When UIBr6 (C2/m, no. 12) is calculated with r²SCAN+rVV10, the ΔEf is -1.03 eV per atom.
When SrCuAlSe3 (P21/m) is calculated with DFT (r2SCAN), the ΔEf is -1.20 eV per atom.
When U3Fe2C5 (I4/mmm, no. 139) is calculated with DFT (r2SCAN), the ΔEf is -0.16 eV per atom.
We ran DFT (r2SCAN) on Hf2CoIrBi2 (Pm, no. 6) and found that its ΔEf is -0.50 eV per atom.
When LiHgCdF6 (P312, no. 149) is calculated with DFT (r2SCAN), the ΔEf is -2.03 eV per atom.
When Co3B (Pnma, no. 62) is calculated with DFT (r2SCAN), the ΔEf is -0.11 eV per atom.
We ran r²SCAN+rVV10 on BaPaS3 (Pnma, no. 62) and found that its ΔEf is -2.18 eV per atom.
We ran DFT (r2SCAN) on Ca3Pt8In (R3m, no. 160) and found that its ΔEf is -0.89 eV per atom.
We ran DFT (r2SCAN) on Ca2MgPd2 (C2/c, no. 15) and found that its ΔEf is -0.65 eV per atom.
When AgHgCl (Pmn21, no. 31) is calculated with r²SCAN+rVV10, the ΔEf is -0.43 eV per atom.
We ran DFT (r2SCAN) on SrScRh2 (P4/mmm, no. 123) and found that its ΔEf is -0.56 eV per atom.
When Mg3PtSn (C2/m, no. 12) is calculated with DFT (r2SCAN), the ΔEf is -0.47 eV per atom.
When CuMn3I8 (C2/m, no. 12) is calculated with r²SCAN+U+rVV10, the ΔEf is -0.65 eV per atom.
We ran r²SCAN+rVV10 on BaCuBi (P-6m2, no. 187) and found that its ΔEf is -0.66 eV per atom.
We ran DFT (r2SCAN) on MgRh2B2 (I4/mmm, no. 139) and found that its ΔEf is -0.49 eV per atom.
When IrPd2Zn3Ga3 (P-62m, no. 189) is calculated with DFT (r2SCAN), the ΔEf is -0.39 eV per atom.